Computed values

With transition-state theory on optB88-vdW//r²SCAN+rVV10, we obtain for MoCl5 adsorbed on a full inhibitor layer of dichlorodimethylsilane (bound by SiMe2Cl2 + H* → SiC2H6Cl* + HCl; 2.8 per nm²), less one molecule per cell, on amorphous SiO2 with 4.1 OH per 100 Å² of surface (1.45 nm² supercell, gas pressure 10 Pa) (remark: not checked against measurements; one patch of a glass that a learned potential made; the slab has a lower form; with estimated vibrations) a log10(equilibrium coverage) of the molecularly adsorbed species at 400 °C, as a fraction of sites and with reactions neglected of -7.1.